Simulation summary

Calculations on TiSn3C4 (R3m) with r²SCAN yield a density of 6.116 g/cm³, a mean distance to the nearest neighbour of 2.127 Å, a lattice constant a of 3.527 Å, a lattice constant c of 34.19 Å and a mean distance from the Sn site to its 4 nearest neighbours of 2.175 Å.
Calculations on TaCo (Pm-3m) (fixed VCo cell) with TPSS yield a net moment of 0.84 μB per atom.
Calculations on ScInN2 (Pmmn) (-3% uniaxial strain along [001], other dimensions held) with HSE06 yield a theoretical smallest direct gap of 3.474 eV.
With MVS, we obtain for K2NaInI4 (P2/m) a theoretical band gap of 3.24 eV.
With HSE06, we obtain for BeCd2ZnS4 (R3m) a theoretical smallest direct gap of 2.598 eV.
With r²SCAN, we obtain for Mg2LaHgP3 (P63/mmc) (+2.4% uniaxial strain along [11-20]) (remark: without LO-TO splitting) a top optical phonon of 385 cm⁻¹.
Calculations on LaAgSi (I-4m2) with r²SCAN yield a volume of 23.9 Å³ per atom.
With PBEsol, we obtain for Ba2AuN (R-3m) a mean electron mass of 0.20 electron masses.
Calculations on CaPtAl (P4/nmm) with PET-MAD-S 1.6 (machine-learned potential) yield a lowest optical phonon at the zone centre (negative if imaginary) of 84.69 cm⁻¹.
With PBEsol, we obtain for Ba3In2As4 (C2/c) an energy of formation of -0.86 eV per atom.
Calculations on PbSc2SnO6 (R3) with PBEsol (remark: without LO-TO splitting) yield a top optical phonon of 654 cm⁻¹.
With r²SCAN, we obtain for ZrRhAs (F-43m) a density of 7.971 g/cm³, a mean distance to the nearest neighbour of 2.631 Å, a lattice constant a of 6.075 Å and a mean distance from the Zr site to its 4 nearest neighbours of 2.631 Å.